Simulation summary

Crystal & Space group & Case & Method & Remark & Highest phonon wavenumber at q = 0 (without LO–TO splitting) [cm⁻¹] \\
\hline
Ag$_5$Al & P4/mmm & P = 1.5 GPa & PET-MAD-S 1.6 (machine-learned potential) & without LO-TO splitting & 253 \\